Computed values

SnSiC2 (space group P3m1) / MACE-MPA-0 (machine-learned potential) / volume 14.2 Å³ per atom